First-principles data

exchange reaction PtCl2(CO)2(g) + SiF4(g) → PtClF(CO)2(g) + SiClF3(g)
functional: transition-state theory with Eckart tunneling on ωB97M-V//ωB97X-D3(BJ)
remark: not checked against measurements
log10 of the per-collision reaction probability at 100 °C in the high-pressure limit: -23.2
log10 of the per-collision reaction probability at 200 °C in the high-pressure limit: -19.5
log10 of the per-collision reaction probability at 300 °C in the high-pressure limit: -17.0
log10 of the per-collision reaction probability at 400 °C in the high-pressure limit: -15.2

gas-phase abstraction Al(CH3CH(CH3)O)(CH3)2 + O → Al(CH3CH(CH3)O)(CH2)(CH3) + OH
functional: transition-state theory with Eckart tunneling on ωB97M-V//ωB97X-D3(BJ)
remark: in ωB97M-V at 300 °C it's limited by collisions, so only an upper bound; overstated, as the saddle lies below the reactants; the pair may be trapped as a complex
log10 of the per-collision reaction probability at 100 °C in the high-pressure limit: 0.0
log10 of the per-collision reaction probability at 200 °C in the high-pressure limit: 0.0
log10 of the per-collision reaction probability at 300 °C in the high-pressure limit: 0.0
log10 of the per-collision reaction probability at 400 °C in the high-pressure limit: 0.0

gas-phase protolysis Pt(CH3)2(cod) + HN(CH3)2 → Pt(N(CH3)2)(CH3)(cod) + CH4, cod: 1,5-cyclooctadiene
functional: transition-state theory with Eckart tunneling on ωB97M-V//ωB97X-D3(BJ)
remark: this method missed its lab check on rates
log10 of the per-collision reaction probability at 100 °C in the high-pressure limit: -27.6
log10 of the per-collision reaction probability at 200 °C in the high-pressure limit: -23.4
log10 of the per-collision reaction probability at 300 °C in the high-pressure limit: -20.5
log10 of the per-collision reaction probability at 400 °C in the high-pressure limit: -18.4

reaction of Ta(CH3O)3(NH2)2 with NH3 to form Ta(CH3O)2(NH2)3 and CH3OH in the gas phase
functional: transition-state theory with Eckart tunneling on ωB97M-V//ωB97X-D3(BJ)
remark: this method missed its lab check on rates
log10 of the per-collision reaction probability at 100 °C in the high-pressure limit: -10.2
log10 of the per-collision reaction probability at 200 °C in the high-pressure limit: -9.0
log10 of the per-collision reaction probability at 300 °C in the high-pressure limit: -8.1
log10 of the per-collision reaction probability at 400 °C in the high-pressure limit: -7.5

the gas-phase ligand exchange PtH(CH3)(cod) + BH3 → PtH2(cod) + BH2CH3, cod: 1,5-cyclooctadiene
functional: transition-state theory with Eckart tunneling on ωB97M-V//ωB97X-D3(BJ)
remark: not checked against measurements; overstated, as the saddle lies below the reactants
log10 of the per-collision reaction probability at 100 °C in the high-pressure limit: -2.6
log10 of the per-collision reaction probability at 200 °C in the high-pressure limit: -3.1
log10 of the per-collision reaction probability at 300 °C in the high-pressure limit: -3.4
log10 of the per-collision reaction probability at 400 °C in the high-pressure limit: -3.6

the gas-phase reaction Hf(CH3CH(CH3)O)4 + SiH3NHSiH3 → Hf(CH3CH(CH3)O)3(N(SiH3)2) + CH3CH(CH3)OH, second reactant: a molecular model of an imide bridge; surface modeled: silicon nitride
functional: transition-state theory with Eckart tunneling on ωB97M-V//ωB97X-D3(BJ)
remark: not checked against measurements; overstated, as the saddle lies below the reactants
log10 of the per-collision reaction probability at 100 °C in the high-pressure limit: -8.4
log10 of the per-collision reaction probability at 200 °C in the high-pressure limit: -8.4
log10 of the per-collision reaction probability at 300 °C in the high-pressure limit: -8.3
log10 of the per-collision reaction probability at 400 °C in the high-pressure limit: -8.2

exchange reaction SnCl4(g) + Ga(CH3)3(g) → Sn(CH3)Cl3(g) + Ga(CH3)2Cl(g)
functional: transition-state theory with Eckart tunneling on ωB97M-V//ωB97X-D3(BJ)
remark: not checked against measurements
log10 of the per-collision reaction probability at 100 °C in the high-pressure limit: -8.1
log10 of the per-collision reaction probability at 200 °C in the high-pressure limit: -7.6
log10 of the per-collision reaction probability at 300 °C in the high-pressure limit: -7.2
log10 of the per-collision reaction probability at 400 °C in the high-pressure limit: -6.8

the gas-phase protolysis Mo(CH3O)Cl3 + CH3OH → Mo(CH3O)2Cl2 + HCl
functional: transition-state theory with Eckart tunneling on ωB97M-V//ωB97X-D3(BJ)
remark: this method missed its lab check on rates; overstated, as the saddle lies below the reactants
log10 of the per-collision reaction probability at 100 °C in the high-pressure limit: -3.8
log10 of the per-collision reaction probability at 200 °C in the high-pressure limit: -4.2
log10 of the per-collision reaction probability at 300 °C in the high-pressure limit: -4.4
log10 of the per-collision reaction probability at 400 °C in the high-pressure limit: -4.5